* α-quartz SiO2, -1.2% biaxial strain parallel to (0001): GGA-PBEsol electron effective mass 0.49 m_e; vs experiment: SiO2 (amorphous): electron mass = 0.5 m_e (film, tunnelling effective mass, thermally grown thin oxide, Fowler-Nordheim tunnelling)
* hexagonal VN [P-62m, hexagonal]: PET-OMat-S (machine-learned potential) energy per atom referenced to the WC-type structure 224.6 meV atom⁻¹
* ε-ZrH2 [I4/mmm, tetragonal]: GGA-PBE incompressibility 132 GPa; vs experiment: bulk modulus = 125 GPa
* orthorhombic NbNi3 [Pmmn, orthorhombic]: revTPSS DOS near EF (about ±0.2 eV) 0.656 states/eV per atom